Calculated properties

We ran r2SCAN meta-GGA on monoclinic tantalum dinitride (C2/m) (remark: the magnetic order is undecided) and found that its magnetic moment per atom is 0.0 μB per atom.
We ran r2SCAN+rVV10 on monoclinic CuI6ORu2 (P2/c) (remark: the magnetic order is undecided) and found that its magnetic moment per atom is 0.1 μB per atom.
We ran r2SCAN meta-GGA on orthorhombic HRh2Zn2 (Cmce) and found that its magnetic moment per atom is 0.0 μB per atom.
When triclinic Fe3P11S36Zn10 (P1) is calculated with r2SCAN+rVV10, the magnetic moment per atom is 0.1 μB per atom.
When tetragonal NiO4Sr3 (I4/mmm) is calculated with r2SCAN+U, the magnetic moment per atom is 0.0 μB per atom.
When cubic H6HfLiMn (F-43m) is calculated with r2SCAN meta-GGA, the magnetic moment per atom is 0.0 μB per atom.
We ran r2SCAN+U on Er7Mn8O24 (Pm) (remark: 4f moments left out) and found that its magnetic moment per atom is 0.7 μB per atom.
We ran r2SCAN meta-GGA on monoclinic Au2HfPtSr (P21/m) and found that its magnetic moment per atom is 0.0 μB per atom.
We ran r2SCAN+rVV10 on monoclinic CuO3Sn2 (P21/m) and found that its magnetic moment per atom is 0.0 μB per atom.
When Ta6GeBi (I4/mmm) is calculated with r2SCAN meta-GGA, the magnetic moment per atom is 0.0 μB per atom.
When orthorhombic bismuth orthophosphate (Pnma) is calculated with r2SCAN meta-GGA, the magnetic moment per atom is 0.0 μB per atom.
We ran r2SCAN+rVV10 on tetragonal AlLaMgTe4 (I-4) and found that its magnetic moment per atom is 0.0 μB per atom.